crystal & symmetry & case & functional & E$_{surf}$ [J/m2] \\
\hline
Au$_3$Cu & P6$_3$/mmc & (0001) surface, 11.7 Å film & WC & 1.34 \\